{"formula": "N_O in a-InGaZnO4", "case": "at an O site originally bonded to Ga at 1.93 Å, Zn at 1.95 Å, Ga at 1.97 Å", "xc": "HSE06 (relaxed in HSE06)", "remark": "a learned potential made the glass; not checked against measurements, and a related check on crystals missed; one site in one model", "energy change on filling the oxygen vacancy from ½N2 (charge 0 before and -1 after, Fermi level at the conduction band edge, negative if favourable) [eV]": 0.66, "energy change on filling the oxygen vacancy from ½N2 (charge +2 before and -1 after, Fermi level at the conduction band edge, negative if favourable) [eV]": 1.73}